Simulation summary

CrPdO₄ [Cmcm]; r2SCAN; m_e*: 2.70 m₀
GaRh₃CaGe [P6̄m2]; r2SCAN; plasma frequency ω_p: 5.56 eV; root-mean-square Fermi velocity: 6.83 ×10⁵ m/s; ρ_0 × λ: 11.9 ×10⁻¹⁶ Ω m²; smallest principal plasma frequency: 3.03 eV; largest intraband plasma frequency: 8.62 eV; ρ × λ (best axis): 5.30 ×10⁻¹⁶ Ω m²